Simulation summary

- ordered Ta0.125Nb0.875 (I4/mmm), (100) face, slab thickness = 11.6 Å: HSE06 mean density of states in a window of roughly ±0.2 eV centred on EF 1.109 states/eV per atom
- CdSn4Te5 (I4/m), (100) face, slab thickness = 4.9 Å: MS1 mean density of states in a window of roughly ±0.2 eV centred on EF 0.324 states/eV per atom
- BaCa3Pd (P6_3/mmc), (10-10) face, slab thickness = 14.1 Å: HSE06 mean density of states in a window of roughly ±0.2 eV centred on EF 0.723 states/eV per atom
- Sc4RuAg3 (P4/mmm), (110) face, slab thickness = 11.5 Å: SOGGA mean density of states in a window of roughly ±0.2 eV centred on EF 0.898 states/eV per atom